We ran DFT-r2SCAN on BaBiO2F (space group P21/m, no. 11) and found that its slope of E_g versus pressure is -70.3 meV/GPa, its calculated volume deformation potential of the band gap a_V is 2.05 eV, its calculated hydrostatic deformation potential of the lowest direct gap (dE/d ln V) is 1.16 eV and its incompressibility K is 29.2 GPa. We ran r2SCAN+rVV10 on C12H12ClNO3 (space group P-1) and found that its slope of E_g versus pressure is -92.9 meV/GPa, its calculated volume deformation potential of the band gap a_V is 1.15 eV, its calculated hydrostatic deformation potential of the lowest direct gap (dE/d ln V) is 1.15 eV and its incompressibility K is 12.4 GPa. When ferroelectric colemanite (CaB3O4(OH)3·H2O) is calculated with DFT-r2SCAN, the slope of E_g versus pressure is 101 meV/GPa, the calculated volume deformation potential of the band gap a_V is -7.07 eV, the calculated hydrostatic deformation potential of the lowest direct gap (dE/d ln V) is -7.00 eV and the incompressibility K is 70.4 GPa. We ran r2SCAN+rVV10 on rock-salt RbBr and found that its slope of E_g versus pressure is 170 meV/GPa, its calculated volume deformation potential of the band gap a_V is -2.68 eV, its calculated hydrostatic deformation potential of the lowest direct gap (dE/d ln V) is -2.68 eV and its incompressibility K is 15.7 GPa. When it is measured, the pressure slope of the gap is 179 meV/GPa (NaCl structure, from shift of lowest exciton absorption peak, up to 3 kbar, UV absorption under pressure) and the bulk modulus is 13.4 GPa (single crystal, 300 K, derived from single-crystal elastic constants).